First-principles data

α-quartz SiO$_{2}$(0001) surface with 9.7 geminal OH groups per nm², etch step (*O)2Si(OH)2 + H2O(g) + H2O(g) → (*O)Si(OH)3 + *OH + H2O(g) (H2O breaking the Si-O back bond, with a second H2O as the proton's relay), 1.44 nm² cell | HSE06-D3(BJ)//r2SCAN+rVV10 with a CCSD(T) cluster correction (remark: not checked against measurements) | co-adsorption energy of both molecules before reaction (negative if bound) -1.03 eV | reaction energy (from the separated reactants to the separated products) 0.96 eV | reaction energy (from the separated reactants to the adsorbed products, before desorption) 0.40 eV